DFT results

r²SCAN+rVV10 gives a Si atom (in H8NSi3; bonded to 3 H and N; Si-N 1.70 Å) of reacted trisilylamine (split into H8NSi3 (on Si) and H (on Si)) on Si(100)-p(2×2) (clean, buckled dimers) (coverage 0.85 per nm²) (remark: other products may be lower) a shortest Si–H bond of 1.48 Å, a longest Si–H bond of 1.57 Å and a height z (z = 0 at the top heavy atom of the adsorbate-free surface) of 1.9 Å.

r²SCAN+rVV10 predicts that a Si atom (in H2ISi; bonded to 2 H and I, and to O of the surface) of reacted SiH2I2 (split into H2ISi (on O) and I (on Zn)) on pristine am-InGaZnO₄ surface (coverage 0.86 per nm²) (remark: one small patch, and a learned potential made the glass; other products may be lower) has a shortest Si–H bond of 1.47 Å, a longest Si–H bond of 1.48 Å, a bonded Si–I distance of 2.47 Å, an interatomic distance of the Si-O bond (adsorbate to substrate) of 1.63 Å and a height z (z = 0 at the top heavy atom of the adsorbate-free surface) of 1.5 Å.

r²SCAN+rVV10 gives a Si atom (bonded to 4 H) of intact adsorbed SiH4 on 0.5 ML O(3-fold hollow)/Mo(110)-(2×1) (coverage 0.89 per nm²) (remark: at best metastable, as a reacted form is lower) a shortest Si–H bond of 1.47 Å, a longest Si–H bond of 1.55 Å and a height z (z = 0 at the top heavy atom of the adsorbate-free surface) of 2.1 Å.

r²SCAN+rVV10 predicts that a Si atom (bonded to 4 H, and to 2 Cu of the surface) of intact adsorbed SiH4 on bare Cu(111) (coverage 1.14 per nm²) has a shortest Si–H bond of 1.49 Å, a longest Si–H bond of 1.68 Å, an interatomic distance of the Si-Cu bond (adsorbate to substrate) of 2.36 Å and a height z (z = 0 at the top heavy atom of the adsorbate-free surface) of 2.1 Å.

r²SCAN+rVV10 predicts that a Si atom (bonded to 3 H, and to Ti of the surface) of intact adsorbed SiH4 on bare C54-TiSi2(001) (coverage 0.64 per nm²) (remark: the thin slab distorts; the surface is metastable, as it has a lower form) has a shortest Si–H bond of 1.50 Å, a longest Si–H bond of 1.69 Å, an interatomic distance of the Si-Ti bond (adsorbate to substrate) of 2.65 Å and a height z (z = 0 at the top heavy atom of the adsorbate-free surface) of 2.0 Å.